First-principles data

tetragonal Hf2ZrTiO8 (I-42m) was studied in LDA (remark: doubtful: it includes the strain energy of another functional's geometry), where its ΔE_mix vs. I-42m Hf3ZrO8 and I-42m ZrTi3O8 equals -22.65 meV/atom.